Calculated properties

Ru substituting for Al at the coincidence interface of Al-terminated θ-CuAl2(001) with Ti(0001), preferred site, one solute per 1.08 nm², interface cell of 3:15 surface cells, relative rotation 15°, strain applied to Ti 0.1% and -3.6% by r2SCAN meta-GGA (remark: an idealized interface, with no sites tried inside the Ti; the partner has distorted; the host has moments that may be an artifact; the interface was relaxed in a higher electronic state) => distance between the ruthenium solute and its closest titanium neighbor 2.43 Å, distance between the ruthenium solute and its closest aluminum neighbor 2.50 Å, distance between the ruthenium solute and its closest copper neighbor 2.82 Å, Voronoi volume V_V of solute Ru 14.8 Å3